Simulation summary

In2Te (Cmcm), (100) surface, 6.5 Å film by HSE12s (remark: doubtful: it includes the strain energy of another functional's geometry) -> specific surface energy 0.2 J/m2
Bi2Sb2Te3(11-20) surface (R-3m), 10.9 Å film by DFT (LDA) (remark: doubtful: it includes the strain energy of another functional's geometry) -> specific surface energy 0.5 J/m2
H2InPO5(100) surface (P-1), 10.4 Å film by WC (remark: doubtful: it includes the strain energy of another functional's geometry) -> specific surface energy 0.9 J/m2
β-RbCO2(010) surface, 11.3 Å film by r2SCAN+D3(BJ) -> specific surface energy 1.6 J/m2
MgYSc4(101) surface (P4/mmm), 9.6 Å film by r2SCAN+D3(BJ)+SOC (remark: doubtful: it includes the strain energy of another functional's geometry) -> specific surface energy 1.3 J/m2
Hf3Mn2Ag (P4/mmm), (110) surface, 6.6 Å film by WC (remark: doubtful: it includes the strain energy of another functional's geometry) -> specific surface energy 2.2 J/m2
Y2CS(11-20) surface (P63/mmc), 5.5 Å film by DFT (PBEsol) -> specific surface energy 1.8 J/m2
SrPtH4(001) surface (Immm), 10.5 Å film by PET-OMat-S+D3(BJ) (machine-learned potential) -> specific surface energy 0.4 J/m2
AgZn2Ga(110) surface (P4/mmm), 9.6 Å film by HISS (remark: doubtful: it includes the strain energy of another functional's geometry) -> specific surface energy 0.4 J/m2
Cs2PtF4Cl2(100) surface (I4/mmm), 3.5 Å film by hybrid DFT (HSE06) -> specific surface energy 0.1 J/m2
W5Mo7(100) surface (C2/m), 20.0 Å film by MACE-MPA-0 (machine-learned potential) -> specific surface energy 3.0 J/m2
SrLaAgSe3(100) surface (P21/m), 15.3 Å film by mBEEF (remark: doubtful: it includes the strain energy of another functional's geometry) -> specific surface energy 0.6 J/m2
ZrCoGa2(010) surface (Cmcm), 9.4 Å film by DFT (LDA) (remark: doubtful: it includes the strain energy of another functional's geometry) -> specific surface energy 1.9 J/m2
LaRuPdSi2(100) surface (I-4m2), 6.2 Å film by PET-MAD-S 1.6 (machine-learned potential) -> specific surface energy 1.7 J/m2
Ti4GeC2Bi(11-20) surface (P-6m2), 6.3 Å film by vdW-DF2 (remark: doubtful: it includes the strain energy of another functional's geometry) -> specific surface energy 1.3 J/m2
LaY2RhPd2Sn3(010) surface (Amm2), 19.4 Å film by HSE03 (remark: doubtful: it includes the strain energy of another functional's geometry) -> specific surface energy 1.2 J/m2
Ti3AlO (Cmcm), (110) surface, 8.7 Å film by MS-B86bl (remark: doubtful: it includes the strain energy of another functional's geometry) -> specific surface energy 2.1 J/m2
iridium monosilicide(100) surface (P21/c), 12.6 Å film by DFT (r2SCAN) -> specific surface energy 1.8 J/m2
ordered KPbAs0.5Sb0.5(11-20) surface (P3m1), 8.8 Å film by DFT (PBEsol) -> specific surface energy 0.4 J/m2
Nb5V (C2/m), (100) surface, 4.8 Å film by PET-MAD-S 1.6 (machine-learned potential) -> specific surface energy 2.4 J/m2
Sc3PdGe3 (C2/m), (100) surface, 9.5 Å film by optPBE-vdW (remark: doubtful: it includes the strain energy of another functional's geometry) -> specific surface energy 1.5 J/m2
Ga6P5As(10-10) surface (P31m), 11.6 Å film by SOGGA (remark: doubtful: it includes the strain energy of another functional's geometry) -> specific surface energy 0.8 J/m2
Ca2AlF8(100) surface (C2/m), 4.4 Å film by DFT (PBEsol) -> specific surface energy 0.6 J/m2
VCo2NiSi5(100) surface (Imm2), 5.6 Å film by DFT (PBEsol) -> specific surface energy 2.1 J/m2